First-principles data

formula; space group; case; method; remark; result; measured
NiO2; Pnma; -; r2SCAN+U+rVV10, without spin-orbit coupling, at 300 K; -; "electron DOS mass 2.39 m_e; DOS effective mass md* for holes 6.85 m_e"; -
LiPtCu6; Fm-3m; spin-orbit: if heavy; Ziman's formula (on r2SCAN's electron-phonon coupling, with PBEsol's spin-orbit correction); -; temperature coefficient of the phonon-limited resistivity at 300 K (r2SCAN, with any spin-orbit correction) 0.364 % per K; -
Mg2SnGeN4; I-4; -; DFT-r2SCAN; -; "shear modulus 76 GPa; Young's modulus E 194 GPa"; -
CsTa2RuTe3; P21/m; -; DFT-r2SCAN; -; "plasma frequency for light polarized along a 0.14 eV; plasma frequency along the b axis 2.48 eV; c-axis plasma frequency 0.16 eV; maximum-to-median ratio of the three plasma frequency components, calculated with r2SCAN 8.3"; -
SrBeI4; Pnma; temperature: 300; r2SCAN+rVV10; -; "lattice thermal conductivity along the most conductive direction at 300 K (BTE, r2SCAN) 0.34 W/(m K); average LTC at 300 K excluding isotope scattering, from r2SCAN Boltzmann transport calculations 0.30 W/(m K); 4ph scattering rate Γ_4ph normalised by the total rate for heat-carrying modes at 300 K (BTE with r2SCAN force constants) 18.7 %; phonon mean free path at 50% cumulative lattice thermal conductivity at 300 K (BTE, r2SCAN) 2.7 nm; κ_lat along the a axis at 300 K from the phonon Boltzmann equation in r2SCAN 0.28 W/(m K); b-axis lattice thermal conductivity at 300 K from the Boltzmann transport equation with r2SCAN 0.34 W/(m K)"; -
Sr2NbO4; I4/mmm; wavelength: 633, thickness: 10; DFT-PBEsol; -; "a* (redness/greenness) 3; b* -6; chroma C* 7; solar-weighted absorptance of a planar surface 66 %; luminous transmittance in daylight (10 nm film) 92 %; hyperbolic window width ΔE 0.53 eV"; -
Tl6Ti2O6S; C2/m; -; r2SCAN+rVV10; -; "shear modulus 11 GPa; Young's modulus E 27 GPa"; -
BaAg; P63/mmc; -; r2SCAN+rVV10; -; "calculated density 4.98 g cm⁻³; cohesive energy Ec 2.90 eV per atom"; BaAg (FeB type, Pnma): density = 5.68 g/cm³ (X-ray diffraction)
Nb2FeOsSb2; P-4m2; -; DFT-r2SCAN; -; "calculated density 10.02 g cm⁻³; energy above the convex hull of competing phases 23 meV atom⁻¹; cohesive energy Ec 5.42 eV per atom"; -
BaY2ReN5; I4/mcm; -; HSEsol; -; theoretical bandgap 0.6 eV; -
Nb3Sb2Te5(110) slab; I-43m; -; r2SCAN+rVV10; may be polar; specific surface energy 1.1 J/m^2; -
Ba5Nd3F19; R3m; -; DFT-r2SCAN; -; ΔHf -4.3 eV per atom; -
Sr2La3Nb3O14; C2; -; DFT-r2SCAN; -; ΔHf -3.4 eV per atom; -
SnGeO4; Cmmm; -; DFT-r2SCAN; -; incompressibility 230 GPa; -
CoCuAl3; C2/m; -; DFT-r2SCAN; -; "shear modulus 92 GPa; Young's modulus E 225 GPa"; -
KMn4O8; Cm; -; DFT-r2SCAN; -; "maximum local magnetic moment 3.11 μ_B; saturation magnetisation μ_0M_s 0.08 T; energetic preference for ferromagnetism over the lowest-lying alternative ordering -27 meV per magnetic atom"; -
Mg2SiO4; P-3m1; (20-21) surface; DFT-r2SCAN; -; specific surface energy 1.6 J/m^2; -
Sc2SiSe; I41/amd; -; r2SCAN+rVV10; -; ΔHf -1.3 eV per atom; -
Mg2OSe; Pmmn; -; DFT-r2SCAN; -; magnetic moment per atom 0.0 μB/atom; -
K3La2O4; P-3m1; -; DFT-r2SCAN; -; atomic volume 22 Å^3/atom; -
BaScSb; P4/nmm; -; r2SCAN+rVV10; -; ΔHf -1.0 eV per atom; -
BaSiBr; I-4; -; DFT-r2SCAN; -; theoretical bandgap 1.2 eV; -
Ba4InO; Cmcm; -; vdW-DF3-opt2; -; "calculated density 5.22 g cm⁻³; energy above the convex hull of competing phases 58 meV atom⁻¹; DOS at the Fermi level 0.46 per eV per atom"; -
Fe7Co2; P-3m1; -; r2SCAN+DMFT at 600 K with a fixed double counting; -; DMFT power factor in the paramagnetic state at 600 K 0.0 μW/(cm K²); -